* zinc monoxide, lithium-for-zinc substitution complexed with a magnesium-for-zinc substitution, charge 0, spin 1/2, about Cs symmetry: HSE06 hybrid DFT combined contribution of all lithium atoms to the net spin magnetisation 0.00 electrons, combined contribution of all magnesium atoms to the net spin magnetisation 0.00 electrons, combined contribution of all oxygen atoms to the net spin magnetisation 0.97 electrons, combined contribution of all zinc atoms to the net spin magnetisation 0.03 electrons